Within RPBE on r2SCAN+rVV10 geometries, Cu adatom on freestanding pristine 1H-WSe₂ monolayer, biaxially stretched by 2% (remark: not checked against measurements) is found to have a trans-sheet penetration energy barrier measured from the as-landed position of 1.85 eV.
one Co atom on free-standing pristine monolayer 1H-WSe2, at 6% biaxial tension was studied in r2SCAN+rVV10 (remark: not checked against measurements; may not be converged; a trap on the path costs more to leave; assumes that the spin changes freely), where its trans-sheet penetration energy barrier measured from the as-landed position equals 0.16 eV.
one bismuth atom on an unsupported 1H-MoSe₂ monolayer with a pair of selenium vacancies stacked directly above one another in the two faces was studied in RPBE on r2SCAN+rVV10 geometries (remark: not checked against measurements), where its trans-sheet penetration energy barrier measured from the as-landed position equals 2.77 eV.
a single Ir adatom on suspended graphene with one C vacancy, biaxially stretched by 6% was studied in r2SCAN+rVV10 (remark: not checked against measurements; leaving the opening costs more), where its trans-sheet penetration energy barrier measured from the as-landed position equals 1.08 eV.